Computed values

C2 Si1 Ti1 (space group P3m1, #156), +4.5% [1-100] uniaxial strain by r2SCAN meta-GGA -> energy relative to the unstrained cell 21.52 meV/atom, uniaxial stress, positive in tension 13.01 GPa
B2 In5 Sb7 (space group R3m, #160) by MACE-MPA-0 (machine-learned potential) -> volume 31 Å³/atom